Calculated properties

DFT (PBEsol) predicts that the Zr adatom on Si/Zr-terminated CuAl2-type Zr2Si(101) (ideal cut, lowest-energy termination) (remark: not checked against measurements; this ideal face wouldn't be stable in equilibrium) has an effective formation energy at 300 °C relative to the stoichiometric bulk crystal of 0.60 eV. rev-vdW-DF2 predicts that the (213) facet of molybdenum disilicide (MoSi<sub>2</sub>) [I4/mmm, tetragonal] (axes: 3.2 × 3.2 × 7.9 Å) (remark: not checked against measurements) has a surface formation energy of 2.61 J/m2. rev-vdW-DF2//r2SCAN+rVV10 predicts that the reaction Mo(CO)6 → Mo(CO)6* (between the inhibitors) at a full inhibitor layer of isopropanol (bound by iPrOH → C3H7O* + ½ H2; 4.0 per nm²) on clean (110) surface of tungsten (1.48 nm² surface unit cell) (remark: not checked against measurements; the inhibitors move aside, over an unknown barrier; the top may be a constrained point on the way into the layer) has a TS energy relative to separated reactants of 1.13 eV and a transition-state energy relative to the adsorbed state of 1.46 eV. transition-state theory on rev-vdW-DF2//r2SCAN+rVV10 predicts that the reaction SiMe2Cl2 → SiC2H6* + Cl* + Cl* (SiMe2Cl2 = dichlorodimethylsilane) on clean (0001) surface of ruthenium (1.01 nm² supercell, gas pressure 10 Pa) (remark: this method missed its lab check on sticking probabilities; with estimated vibrations) has a log10 of the rate constant from the adsorbed state in s⁻¹ at 250 °C of 7.9. harmonic transition-state theory on RPBE//rev-vdW-DF2 gives CHCHC* → CHC* + CH* on Hf/N-terminated HfN(100) (remark: the program warned about an electronic state) a lg(k<sub>fwd</sub>/s⁻¹) at 200 °C of -6.1, a lg(k<sub>fwd</sub>/s⁻¹) at 300 °C of -2.7, a lg(k<sub>fwd</sub>/s⁻¹) at 400 °C of -0.3 and a 300 °C reverse rate constant per site at unit coverages, log10(k/s⁻¹) of 4.0. r2SCAN+rVV10 predicts that a full inhibitor layer of pentanenitrile (bound by BuCN → C5H8N* + ½ H2) on clean (111) surface of copper (1.48 nm² supercell, coverage of 6.1 molecules/nm²) (remark: the full layer is unfavourable at 200 °C and 100 Pa; this layer may not form) has a mean d_N-Cu at the adsorbate-surface interface of 2.05 Å, a mean Bader charge of the largest adsorbed fragment of a molecule of -0.58 e and a dipole moment change per cell with respect to the uninhibited surface (positive end outward = positive) of 1.10 e Å. PBEsol ΔSCF on r2SCAN+rVV10 geometries predicts that a Zr atom (in Cl3Zr; bonded to 3 Cl, and to 2 O of the surface) of the adsorbed product of the step O-SiMe3* + ZrCl4 → O-ZrCl3* + SiMe3Cl (earlier: SiMe3(NMe2) binds at O-H and loses NMe2 as HNMe2) on α-cristobalite SiO<sub>2</sub>(101) with 4.9 Q³ silanols/nm² (θ = 0.61 nm⁻²) (remark: its lab check passed, but had no case like this; its calibration, in a metal, may not carry over; the product may have lower forms; less sure for a transition metal in a compound) has a Zr 3d5/2 BE (vs. E<sub>vac</sub> of the adsorbate-free surface, one-point calibration to experiment) of 188.03 eV. ωB97M-V//ωB97X-D3(BJ) predicts that the gas-phase ion-pair formation e⁻ + FeMe2 → FeMe⁺ + CH3⁻ + e⁻ (remark: not checked against measurements) has a thermochemical reaction threshold ΔE(0 K) of 9.65 eV.